DFT results

BaNbB4 (Cmmm) by PBEsol → electronic density of states near the Fermi level (within about 0.4 eV) 0.267 states/eV per atom, highest zone-center phonon frequency of the computed cell 763.0 1/cm
InCdBa2 (Immm) by r²SCAN → electronic density of states near the Fermi level (within about 0.4 eV) 0.697 states/eV per atom
PtSrBaI (P2_1/m) by OFR2 → electronic density of states near the Fermi level (within about 0.4 eV) 0.448 states/eV per atom
FeIr2Zr (P4/mmm) by vdW-DF-cx → electronic density of states near the Fermi level (within about 0.4 eV) 1.031 states/eV per atom, spin polarisation of the electronic states near the Fermi level -31.10 %, largest on-site spin moment 1.860 μB
ScYCa4S6 (C2/m) by LDA → electronic density of states near the Fermi level (within about 0.4 eV) 0.343 states/eV per atom
ordered Ba0.75Sr0.25GaSi (P-6m2) by r²SCAN → electronic density of states near the Fermi level (within about 0.4 eV) 0.400 states/eV per atom
Pd8CuAu (Cmmm) by BEEF-vdW → electronic density of states near the Fermi level (within about 0.4 eV) 1.515 states/eV per atom, enthalpy of mixing ΔH_mix from the I4/mmm end members Pd4Cu and Pd4Au 0.303 meV per atom
Ca2N2Se (C2/c) by PBEsol+D3(BJ) → electronic density of states near the Fermi level (within about 0.4 eV) 0.500 states/eV per atom
Pt6Fe3Sc2Zr (C2/m) by PBEsol+SOC → electronic density of states near the Fermi level (within about 0.4 eV) 0.742 states/eV per atom, largest on-site spin moment 2.547 μB, largest orbital moment magnitude on any atom 0.075 μB
Zr3SnSTe7 (P3m1), -2.4% isotropic strain within the (0001) plane by rVV10 → electronic density of states near the Fermi level (within about 0.4 eV) 0.441 states/eV per atom, strain energy per atom 9.368 meV per atom, direction-averaged in-plane stress σip (positive for tension) -1.893 GPa
AlTaCd2B8 (P6/mmm) by r2SCAN+SOC → electronic density of states near the Fermi level (within about 0.4 eV) 0.178 states/eV per atom
Bi2IrLiO6 (R3) by LDA → electronic density of states near the Fermi level (within about 0.4 eV) 0.466 states/eV per atom
ordered In0.5Ga0.5Sb (P4/nmm) by r2SCAN+SOC → electronic density of states near the Fermi level (within about 0.4 eV) 0.363 states/eV per atom
Be3Ca (P6_3/mmc) by mBEEF → electronic density of states near the Fermi level (within about 0.4 eV) 0.392 states/eV per atom
rock salt chromium monocarbide by HISS → electronic density of states near the Fermi level (within about 0.4 eV) 0.131 states/eV per atom, spin polarisation of the electronic states near the Fermi level 80.31 %, highest zone-center phonon frequency of the computed cell 565.0 1/cm, largest on-site spin moment 2.551 μB
ZrMo5C6 (P4/mmm) by HSE06 → electronic density of states near the Fermi level (within about 0.4 eV) 0.459 states/eV per atom
SnZnCu2Se2S2 (Cmm2) by WC → electronic density of states near the Fermi level (within about 0.4 eV) 0.205 states/eV per atom, highest zone-center phonon frequency of the computed cell 312.9 1/cm, enthalpy of mixing ΔH_mix from the P-42m end members Cu2ZnSnS4 and Cu2ZnSnSe4 5.184 meV per atom
B2 NiAl (Pm-3m) by WC → electronic density of states near the Fermi level (within about 0.4 eV) 0.443 states/eV per atom
Sn2NbCa3O9 (P-3m1) by PBEsol → electronic density of states near the Fermi level (within about 0.4 eV) 0.375 states/eV per atom
ZnLa2Ca2 (Cmcm) by vdW-DF3-opt1 → electronic density of states near the Fermi level (within about 0.4 eV) 1.201 states/eV per atom, enthalpy of mixing ΔH_mix from the I4/mmm end members Ca4Zn and La4Zn 51.21 meV per atom
ordered GeS0.75Se0.75Te0.5 (P3m1), lattice parameters set to Sn4S3Se3Te2 values by r2SCAN+rVV10 → electronic density of states near the Fermi level (within about 0.4 eV) 0.364 states/eV per atom
Zr2N (P4_2/mnm) by PBEsol → electronic density of states near the Fermi level (within about 0.4 eV) 0.525 states/eV per atom
Ca2LaYZn2 (Pm) by vdW-DF3-opt2 → electronic density of states near the Fermi level (within about 0.4 eV) 1.033 states/eV per atom
V3Ta3Se4 (Amm2) by vdW-DF3-opt1 → electronic density of states near the Fermi level (within about 0.4 eV) 0.812 states/eV per atom, enthalpy of mixing ΔH_mix from the I4/mmm end members Ta3Se2 and V3Se2 23.91 meV per atom
VSnTa2S8 (Pmm2) by r2SCAN+D3(BJ) → electronic density of states near the Fermi level (within about 0.4 eV) 0.294 states/eV per atom, spin polarisation of the electronic states near the Fermi level -23.84 %, largest on-site spin moment 1.451 μB
Nb3SeTe8 (C2/m), [100], [010] shear strain component = +3.38% by optB88-vdW → electronic density of states near the Fermi level (within about 0.4 eV) 0.749 states/eV per atom, strain energy per atom 0.919 meV per atom, shearing stress (τ) 0.295 GPa
Mo2Ta (P4/mmm) by WC → electronic density of states near the Fermi level (within about 0.4 eV) 0.552 states/eV per atom
MgYB4 (P6/mmm), superlattice, 2/2 stacking by r2SCAN+SOC → electronic density of states near the Fermi level (within about 0.4 eV) 0.276 states/eV per atom
PdKRb2Cl4F2 (C2/m) by vdW-DF3-opt1 → electronic density of states near the Fermi level (within about 0.4 eV) 0.328 states/eV per atom
RuPt5Al6 (C2/m) by r²SCAN → electronic density of states near the Fermi level (within about 0.4 eV) 0.320 states/eV per atom, highest zone-center phonon frequency of the computed cell 374.8 1/cm
cubic zirconium(II) oxide by LDA → electronic density of states near the Fermi level (within about 0.4 eV) 0.485 states/eV per atom, highest zone-center phonon frequency of the computed cell 427.9 1/cm
AgCuAu2Sc2 (I4/mmm) by LDA (VWN) → electronic density of states near the Fermi level (within about 0.4 eV) 0.382 states/eV per atom